Computed values

At the r²SCAN with spin–orbit coupling level, conduction electrons in Zr2NiAs2 (P63/mmc, hexagonal) (remark: The undoped crystal's own electrons and holes change the coefficient by 10 μV/K or more up to 10²¹ per cm³ at 300 K, up to 10²¹ at 600 K and up to 10²¹ at 900 K, and the second set's often at heavier doping and lower temperature too. Those values hang on the overlap, and on giving electrons and holes the same relaxation time. r2SCAN can close a real gap. HSE06 gives these bands no gap) shows a Seebeck coefficient at 600 K (doping 1e+18 per cm³) of -31 μV/K, a Seebeck coefficient at 600 K (doping 1e+19 per cm³) of -31 μV/K, a Seebeck coefficient at 600 K (doping 1e+20 per cm³) of -32 μV/K and a Seebeck coefficient at 600 K (doping 1e+21 per cm³) of -40 μV/K.